Simulation summary

Q: What does DFT-PBEsol give for orthorhombic NbVLi2O6 (space group #38) (remark: doubtful)?
A: The effective mass of electrons is 4.77 m₀.

Q: What does PBE+U give for tetragonal MnZn2Tb2O7 (space group #113)?
A: The lattice parameter a is 7.635 Å and the cell length c is 5.410 Å.

Q: What does PET-MAD-S 1.6 (machine-learned potential) give for Ba2HfO4 (space group I4/mmm)?
A: The bulk modulus K is 116 GPa.

Task: estimate the DFT-PBEsol result for triclinic Si2GeN4 (space group #1).
Answer: frequency of the lowest Γ-point optical mode (negative values denote imaginary frequencies) 143.4 cm⁻¹, ε∞ (isotropic average) 4.600 and zero-frequency electronic refractive index (directional average) 2.145